{"formula": "NV⁻ defect in diamond containing 2.4% carbon-13 and strained by (+0.5, +0.5, 0)%", "xc": "Our DFT code (PBE, 216 sites) and PyCCE", "contact coupling a of ¹³C at C1 [MHz]": 117, "nuclear memories per centre": 0.847, "Ramsey time T2* [µs]": 0.587}
{"formula": "NV⁻ in 3C-SiC (side Ge, ε = (−2, −2, 0)%, [¹³C] = 2.4%, [²⁹Si] = 2%)", "xc": "VASP (PBE) and PyCCE", "contact coupling a of ¹³C at C1 [MHz]": 66.1, "nuclear memories per centre": 0.391, "Ramsey time T2* [µs]": 2.15, "Hahn-echo time T2 [ms]": 1.40}